Calculated properties

compound & symmetry & method & result & observed \\
\hline
AlYN2 & #122 & HSE06 hybrid DFT & calculated minimum direct band gap 4.13 eV; bandgap calculated with spin–orbit coupling (SOC) 4.02 eV & - \\
iron fluorosulfate & #15 & HSE06 hybrid DFT & calculated minimum direct band gap 3.85 eV; volumetric mass density 3.34 g/cm3; energy relative to competing phases 3 meV atom⁻¹ & - \\
AlBe3N3 & #162 & HSE06 hybrid DFT & calculated minimum direct band gap 5.55 eV & - \\
ThNiO3 & #62 & r2SCAN+U & calculated minimum direct band gap 3.94 eV; bandgap calculated with spin–orbit coupling (SOC) 3.89 eV & - \\
ScCoTe & #216 & HSE06 hybrid DFT & calculated minimum direct band gap 1.71 eV; bandgap calculated with spin–orbit coupling (SOC) 1.25 eV & - \\
TlAl3(BO3)4 & R32 & HSE06 hybrid DFT & calculated minimum direct band gap 3.46 eV & - \\
indium oxyfluoride & #14 & r2SCAN+rVV10 & calculated minimum direct band gap 1.70 eV & - \\
AgNa2As & #67 & HSE06 hybrid DFT & calculated minimum direct band gap 1.31 eV & - \\
InSr3N3 & #176 & HSE06 hybrid DFT & calculated minimum direct band gap 1.31 eV & - \\
Re3I5Cl4 & P21/m & r2SCAN meta-GGA & calculated minimum direct band gap 1.12 eV; bandgap calculated with spin–orbit coupling (SOC) 1.08 eV & - \\
SnBe2GeP4 & #82 & HSE06 hybrid DFT & calculated minimum direct band gap 1.85 eV & - \\
SnMg2SiAs4 & #82 & HSE06 hybrid DFT & calculated minimum direct band gap 1.90 eV; bandgap calculated with spin–orbit coupling (SOC) 1.82 eV & - \\
skutterudite Ir2Sn3Te3 & - & HSE06 hybrid DFT & calculated minimum direct band gap 1.14 eV; bandgap calculated with spin–orbit coupling (SOC) 1.13 eV & - \\
NbMgBiO6 & #113 & HSE06 hybrid DFT & calculated minimum direct band gap 1.82 eV; bandgap calculated with spin–orbit coupling (SOC) 1.86 eV & - \\
Cu3B5O9 & P212121 & HSE06 hybrid DFT & calculated minimum direct band gap 3.42 eV & - \\
SnCdCu2TeSe3 & #8 & HSE06+D3 & calculated minimum direct band gap 0.75 eV; bandgap calculated with spin–orbit coupling (SOC) 0.65 eV; volumetric mass density 6.03 g/cm3; energy relative to competing phases 10 meV atom⁻¹ & - \\
lanthanum yttrium oxide & #148 & HSE06 hybrid DFT & calculated minimum direct band gap 4.78 eV; bandgap calculated with spin–orbit coupling (SOC) 4.76 eV; volumetric mass density 5.54 g/cm3; energy relative to competing phases 33 meV atom⁻¹ & - \\
rhombohedral perovskite rubidium germanium iodide & - & r2SCAN+rVV10 & calculated minimum direct band gap 0.74 eV & - \\
Li2CuVS4 & I-42m & HSE06 hybrid DFT & calculated minimum direct band gap 1.86 eV & - \\
PtSrO3 & #148 & HSE06 hybrid DFT & calculated minimum direct band gap 3.07 eV & - \\
WTaCsN4 & #164 & HSE06 hybrid DFT & calculated minimum direct band gap 2.46 eV & - \\
SrY4Si3O13 & P63 & HSE06 hybrid DFT & calculated minimum direct band gap 6.49 eV; bandgap calculated with spin–orbit coupling (SOC) 6.49 eV & - \\
TiO2(B) & C2/m & HSE06 hybrid DFT & calculated minimum direct band gap 4.58 eV & TiO2 (anatase, I41/amd): smallest direct gap = 3.5 eV \\
PaCu2RbS4 & #63 & HSE06 hybrid DFT & calculated minimum direct band gap 2.08 eV & - \\